First-principles data

At the LDA level, CdSnSTe (Cm) shows a volume of 29.6 Å³/atom.
According to PBEsol+SOC, CaLaPdAu (Amm2) (in the unit cell of CaLaPdCu) has a calculated band gap of 0.00 eV.